First-principles data

Calculations on the (010) surface of LuHOSe (space group P21/m) (5.8 Å film) with HSE yield an ionization potential of 5.38 eV.

Calculations on a (11-20) slab of rhombohedral BaSrTe2 (space group R3m, rhombohedral) (7.0 Å thick) with r²SCAN yield an ionization potential of 4.16 eV.

Calculations on a (001) slab of monoclinic SrBiBS4 (space group C2/m, monoclinic) (14.6 Å thick) with HSE12 yield an ionization potential of 6.57 eV.

Calculations on neutral Va_Ni (5-fold site) in tetragonal Sr2RhNi3Sb4 (space group P-4m2, tetragonal) (30-atom supercell, referenced to the pure elements) with HSE (remark: doubtful: it includes the strain energy of another functional's geometry) yield a formation energy E_f of 0.54 eV.